solid Nb2(C3H9NSi)2(NMe2)6 (C3H9NSi has SMILES C[Si](C)(C)[N-2]) (molecular crystal, space group P-1, Z = 6 in the primitive cell, hypothetical structure based on the Ta analogue) was studied in rev-vdW-DF2, where its mean bond length ⟨d(Nb–N)⟩ equals 2.043 Å, its mean bridged niobium–niobium distance equals 3.172 Å, its intermolecular d_min(H···H) equals 2.10 Å, its closest intermolecular C···H contact equals 2.75 Å and its intermolecular d_min(C···C) equals 3.33 Å.